HoLuS3 in R3, pair: Ho Lu by PET-OMat, in a cluster expansion on structures that the potential relaxed and DFT didn't => antisite fraction at 1000 K from an MLIP-based cluster expansion 48.3 %, E_ord (MLIP-CE) 2 meV atom⁻¹